MgCd4O5 (I-4) | r2SCAN+SOC (remark: The undoped crystal's own electrons and holes change the coefficient by 10 μV/K or more up to 10¹⁸ per cm³ at 600 K and up to 10¹⁹ at 900 K, and the second set's often at heavier doping and lower temperature too. Those values, of which some even have their sign reversed, hang on the gap, and on giving electrons and holes the same relaxation time. r2SCAN usually makes a gap too narrow. HSE06 gives these bands a gap of 1.62 eV) | undoped Seebeck coefficient with scattering by density of states (600 K) -495 μV/K | undoped Seebeck coefficient with scattering by density of states (900 K) -306 μV/K
magnesium germanium phosphide (I$\bar{4}$2d) | r2SCAN+SOC | undoped Seebeck coefficient with scattering by density of states (900 K) -98 μV/K
Al$_2$AuAgO$_4$ (P$\bar{6}$m2) | r2SCAN+SOC (remark: The undoped crystal's own electrons and holes change the coefficient by 10 μV/K or more up to 10¹⁸ per cm³ at 600 K and up to 10¹⁹ at 900 K, and the second set's often at heavier doping and lower temperature too. Those values hang on the gap, and on giving electrons and holes the same relaxation time. r2SCAN usually makes a gap too narrow. HSE06 gives these bands a gap of 1.36 eV) | undoped Seebeck coefficient with scattering by density of states (600 K) -484 μV/K | undoped Seebeck coefficient with scattering by density of states (900 K) -327 μV/K
palladium(II) bromide (C2/c) | HSE06+SOC | undoped Seebeck coefficient with scattering by density of states (900 K) -653 μV/K
SnPtTe (Pca2$_1$) | HSE06+SOC | undoped Seebeck coefficient with scattering by density of states (300 K) -15 μV/K | undoped Seebeck coefficient with scattering by density of states (600 K) -73 μV/K | undoped Seebeck coefficient with scattering by density of states (900 K) -84 μV/K
IrSmSi$_3$ (I4mm) | r2SCAN+SOC (remark: The undoped crystal's own electrons and holes change the coefficient by 10 μV/K or more up to 10²¹ per cm³ at 300 K, up to 10²¹ at 600 K and up to 10²¹ at 900 K, and the second set's often at heavier doping and lower temperature too. Those values hang on the overlap, and on giving electrons and holes the same relaxation time. In the DFT code and without spin-orbit coupling, HSE06 gives these bands no gap) | undoped Seebeck coefficient with scattering by density of states (300 K) 5 μV/K | undoped Seebeck coefficient with scattering by density of states (600 K) 12 μV/K | undoped Seebeck coefficient with scattering by density of states (900 K) 16 μV/K
antimony selenide (R$\bar{3}$c) | r2SCAN+SOC (remark: The undoped crystal's own electrons and holes change the coefficient by 10 μV/K or more up to 10¹⁸ per cm³ at 300 K, up to 10¹⁹ at 600 K and up to 10²⁰ at 900 K, and the second set's often at heavier doping and lower temperature too. Those values, of which some even have their sign reversed, hang on the gap, and on giving electrons and holes the same relaxation time. r2SCAN usually makes a gap too narrow. HSE06 gives these bands a gap of 0.30 eV) | undoped Seebeck coefficient with scattering by density of states (300 K) 159 μV/K | undoped Seebeck coefficient with scattering by density of states (600 K) 118 μV/K | undoped Seebeck coefficient with scattering by density of states (900 K) 96 μV/K
Dy3InC (Pm-3m) | r2SCAN+SOC (remark: The undoped crystal's own electrons and holes change the coefficient by 10 μV/K or more up to 10²⁰ per cm³ at 300 K, up to 10²⁰ at 600 K and up to 10²¹ at 900 K, and the second set's often at heavier doping and lower temperature too. Those values, of which some even have their sign reversed, hang on the overlap, and on giving electrons and holes the same relaxation time. r2SCAN can close a real gap. In the DFT code and without spin-orbit coupling, HSE06 gives these bands no gap) | undoped Seebeck coefficient with scattering by density of states (300 K) -5 μV/K | undoped Seebeck coefficient with scattering by density of states (600 K) -24 μV/K | undoped Seebeck coefficient with scattering by density of states (900 K) -39 μV/K
Yb4As2O (I4/mmm) | r2SCAN+SOC (remark: The undoped crystal's own electrons and holes change the coefficient by 10 μV/K or more up to 10²¹ per cm³ at 300 K, up to 10²¹ at 600 K and up to 10²¹ at 900 K, and the second set's often at heavier doping and lower temperature too. Those values, of which some even have their sign reversed, hang on the overlap, and on giving electrons and holes the same relaxation time. r2SCAN can close a real gap; The holes are so heavy that they may hop rather than move in bands, which the calculation assumes) | undoped Seebeck coefficient with scattering by density of states (300 K) -122 μV/K | undoped Seebeck coefficient with scattering by density of states (600 K) -98 μV/K | undoped Seebeck coefficient with scattering by density of states (900 K) -71 μV/K
cubic magnesium silicide | HSE06+SOC | undoped Seebeck coefficient with scattering by density of states (300 K) -706 μV/K | undoped Seebeck coefficient with scattering by density of states (600 K) -345 μV/K | undoped Seebeck coefficient with scattering by density of states (900 K) -219 μV/K
ZnCd$_4$O$_5$ (I4) | HSE06+SOC | undoped Seebeck coefficient with scattering by density of states (600 K) -810 μV/K | undoped Seebeck coefficient with scattering by density of states (900 K) -515 μV/K
InMgCuTe$_3$ (Cm) | r2SCAN+SOC (remark: The undoped crystal's own electrons and holes change the coefficient by 10 μV/K or more up to 10¹⁸ per cm³ at 900 K, and the second set's often at heavier doping and lower temperature too. Those values hang on the gap, and on giving electrons and holes the same relaxation time. r2SCAN usually makes a gap too narrow. HSE06 gives these bands a gap of 1.24 eV) | undoped Seebeck coefficient with scattering by density of states (600 K) -621 μV/K | undoped Seebeck coefficient with scattering by density of states (900 K) -409 μV/K